Computed values

formula, space group, functional, calculated bandgap [eV]
orthorhombic GeSi₃, Cmcm, HSE06, 1.07
orthorhombic Cd₂HgBeS₄, Pmm2, r2SCAN0+SOC, 2.85
Hg5S2SeTe2, C2/m, HSE06, 0.00
trigonal CdGa₂SnO₆, P-3m1, M06-HF, 8.00